DFT results

compound; symmetry; theory; remark; ΔH_mix from the Fm-3m end members Al and Ti [meV/atom]
L12 TiAl3; Pm-3m; EAM (force field); doubtful: the cell and its end members may not have kept one structure; -306.3